First-principles data

According to DFT-PBEsol, the (11-20) surface of Hf2TiCN2 [P3m1] (9.5 Å film) has an average DOS within approximately ±0.2 eV of the Fermi level of 0.393 states/eV per atom.